DFT results

r2SCAN predicts that Mg$_{4}$Co$_{2}$In$_{5}$ [P2/m] has a mean Bader basin volume V$_{Bader}$ of Mg of 6.6 Å^3, a mean Bader basin volume V$_{Bader}$ of Co of 22.8 Å^3 and a mean Bader basin volume V$_{Bader}$ of In of 30.1 Å^3. HSE06 predicts that SrPbBr$_{2}$F$_{2}$ [P4mm] has a computed smallest direct gap of 4.38 eV, a computed E$_{g}$ (with SOC) of 3.82 eV and a computed minimum direct band gap with spin-orbit coupling of 3.91 eV. r2SCAN gives Zr$_{3}$Pt [Pm$\bar{3}$n] a bulk modulus of 137 GPa. r2SCAN gives HfTiSn [P$\bar{6}$2m] a reflectance dip wavelength of 520 nm and a reflectivity at the dip wavelength of 40 %.